Simulation summary

Mg2Zr3TiC2 [P3m1] by DFT-r2SCAN => formation energy from the elements -0.51 eV atom⁻¹
Ba4Ni2Zn [P-3m1] by DFT-PBEsol => B_0 18 GPa
AlIr3Y3 [Cmcm] by DFT-r2SCAN => B_0 125 GPa
cubic GeTe [Fm-3m] by r2SCAN+rVV10 => ρ 6.28 g/cm^3, cohesive energy (E_coh) 3.29 eV atom⁻¹; vs experimental value: density 6.14 g/cm³ (halite); GeTe (R3m): cohesive energy 589 kJ/mol (heats of formation)
SrGaIrO6 [P312], neutral O vacancy, O-rich by DFT-r2SCAN => energy of formation 0.65 eV
triclinic Mo2GdKO8 by r2SCAN+U (remark: the magnetic order is undecided) => net magnetization 0.00 μ_B/atom
SnCdCu2Te2Se2 [C2] by r2SCAN+rVV10 => formation energy from the elements -0.33 eV atom⁻¹
Ga2CaSb2O7 [R32], face: (0 0 1) by a search for surface states (r2SCAN) (remark: may differ on a face or cut of like energy) => theoretical energy range of the band gap covered by surface states 0.62 eV, theoretical intrusion of filled surface bands into the bulk gap 0.62 eV, theoretical intrusion of empty surface bands into the bulk gap 0.00 eV